We ran r2SCAN+rVV10 on (H3O)2SO4·6H2O (Cc, #9) and found that its theoretical band gap is 5.83 eV. When Li2AcBS4 (I-42m) is calculated with DFT-HSE06, the theoretical band gap is 2.83 eV. We ran DFT-r2SCAN on Ti1 Y1 Zr1 (Pmmn, #59) and found that its theoretical band gap is 0.00 eV. We ran DFT-HSE06 on KCo(HCO2)3 (P6322, #182) and found that its theoretical band gap is 4.91 eV. When Ag1 Ba2 Sb3 (Fmmm, #69) is calculated with DFT-HSE06, the theoretical band gap is 0.00 eV. We ran DFT-r2SCAN on Ac2 Be2 O7 Si1 (P-421m, #113) and found that its theoretical band gap is 4.90 eV. We ran DFT-HSE06 on Fr2 H6 Mn1 Na1 (P-3m1, #164) and found that its theoretical band gap is 2.46 eV. We ran DFT-HSE06 on Br6 H8 P2 Sn1 (Fm-3m, #225) and found that its theoretical band gap is 2.38 eV. When Al1 F5 Sr1 (P21/c, #14) is calculated with DFT-HSE06, the theoretical band gap is 9.82 eV. We ran DFT-r2SCAN on Ba1 Li1 Lu1 O3 (Cmcm, #63) and found that its theoretical band gap is 3.28 eV. When Ba1 K2 O7 Pu2 (I4/mmm, #139) is calculated with DFT-r2SCAN, the theoretical band gap is 0.52 eV. When CsLiSnBr6 (P312) is calculated with DFT-HSE06, the theoretical band gap is 3.15 eV. When F6 Rb2 U1 (Immm, #71) is calculated with DFT-HSE06, the theoretical band gap is 3.52 eV. When La2 N6 Sr1 Ta2 (I4/mmm, #139) is calculated with DFT-HSE06, the theoretical band gap is 0.84 eV. When As1 Se3 Ti3 (P63/m, #176) is calculated with DFT-HSE06, the theoretical band gap is 0.00 eV. We ran DFT-HSE06 on Cs2LiFe(CN)6 (Fm-3m) and found that its theoretical band gap is 2.84 eV. When N2 Np1 Sm1 Te1 (P21/m, #11) is calculated with DFT-r2SCAN (remark: 4f levels left out), the theoretical band gap is 0.10 eV. We ran r2SCAN+rVV10 on BaSb (P-62m) and found that its theoretical band gap is 0.42 eV. When Ag1 Hf1 Pt2 (P4/mmm, #123) is calculated with DFT-r2SCAN, the theoretical band gap is 0.00 eV. When Br1 In2 S1 (C2/m, #12) is calculated with DFT-HSE06, the theoretical band gap is 1.78 eV. When Fe2Al4Si5O18 (Cccm) is calculated with DFT-HSE06, the theoretical band gap is 4.16 eV. When Cs1 F6 Ga1 Pd1 (P312, #149) is calculated with DFT-HSE06, the theoretical band gap is 4.23 eV. We ran GW (G0W0@r2SCAN) on Ba1 Mg2 O3 (Immm, #71) and found that its theoretical band gap is 5.63 eV. We ran DFT-HSE06 on Ca1 Cl6 K1 Mo1 (P-31c, #163) and found that its theoretical band gap is 3.82 eV. We ran DFT-r2SCAN on Y3Co2Si4 (C2/m) and found that its theoretical band gap is 0.00 eV. When S2 Se4 Ta2 Ti1 (P3m1, #156) is calculated with DFT-HSE06, the theoretical band gap is 0.00 eV. We ran DFT-HSE06 on Br4 I1 Na5 (I4/mmm, #139) and found that its theoretical band gap is 4.96 eV. We ran DFT-HSE06 on Nd2O2Se (P-3m1) (remark: 4f levels left out) and found that its theoretical band gap is 3.13 eV. We ran DFT-HSE06 on Cd3 Te4 Zn1 (I-42m, #121) and found that its theoretical band gap is 1.71 eV. We ran DFT-HSE06 on Cu3AsS4 (P-43m) and found that its theoretical band gap is 0.00 eV. Experiment gives Cu3AsS4 (phase not stated) a band gap of 1.24 eV (298 K). When B2 Fe2 K2 O7 (P321, #150) is calculated with DFT-HSE06, the theoretical band gap is 4.51 eV. When Bi1 O10 V5 (C2/m, #12) is calculated with DFT-HSE06, the theoretical band gap is 0.95 eV.